First-principles data

## fcc Al Σ11 (332)[1-10] symmetric tilt GB with Ti at the boundary, dopant on Al site, 2.67 dopant atoms/nm²
r²SCAN results
minimum Ti-Al distance: 2.73 angstrom
minimum Ti-Ti internuclear distance: 2.82 angstrom
expansion normal to the boundary relative to the clean boundary: -0.04 angstrom

## substitutional Ti on the Al sublattice at the Σ3 (112)[1-10] symmetric tilt boundary in L12 Al3Sc, boundary loaded with 0.61 solute atoms per nm²
r²SCAN results
minimum Ti-Al distance: 2.80 angstrom
minimum Ti-Sc distance: 2.97 angstrom
titanium solute charge by Bader partitioning: 0.75 e
expansion normal to the boundary relative to the clean boundary: 0.00 angstrom